Formula, Space group, Method, Result
orthorhombic AgN7P4, "Pmn21, #31", r²SCAN, electron effective mass m* 1.30 mₑ
monoclinic Cu3PdZn6, "P21/m, #11", r²SCAN, ⟨V_Bader⟩(Pd) 17.1 Å³; ⟨V_Bader⟩(Cu) 12.9 Å³; ⟨V_Bader⟩(Zn) 12.5 Å³
hexagonal Ca2Li2O7Si2, "P6122, #178", r²SCAN, EFG tensor eigenvalue V_zz for Li 0.111 ×10²¹ V/m²; η_Q(Li) 0.92; abs(C_Q) for Li 0.107 MHz; maximum lithium nuclear quadrupole resonance (NQR) frequency 0.061 MHz; EFG tensor eigenvalue V_zz for Si 3.78 ×10²¹ V/m²; η_Q(Si) 0.25
orthorhombic FeHfSi, "Pnma, #62", r²SCAN, ⟨V_Bader⟩(Hf) 13.6 Å³; ⟨V_Bader⟩(Fe) 13.3 Å³; ⟨V_Bader⟩(Si) 17.8 Å³